Simulation summary

Crystal  Symmetry  System  Method  Remark  W$_{sep}$(with Fe) − W$_{sep}$(pure) per Fe atom for rigid cleavage [eV]  Peak cohesive stress in unrelaxed cleavage, approximated by the stress at r2SCAN's peak-stress opening [GPa]  Peak traction change Δσ$_{max}$/σ$_{max}$,0 relative to the pure crystal (estimated at the r²SCAN peak opening) [%]
Si  Fd$\bar{3}$m  (111) cleavage through a layer of interstitial Fe, 1.95 Fe per nm² or 1 per 4 primitive cells of the plane, neutral cell, cut between atomic planes 2.36 Å apart  r2SCAN+rVV10 on r2SCAN geometries  not checked against measurements  -0.86  20.2  -11.2